Computed values

Hf4Ru [I4/m], at 6 GPa
functional: DFT-r2SCAN
average DOS within approximately ±0.2 eV of the Fermi level: 0.990 states/eV per atom

Ba2SeH2 [I4/mmm]
functional: WC
remark: without LO-TO splitting
ω_max(Γ): 859 cm^-1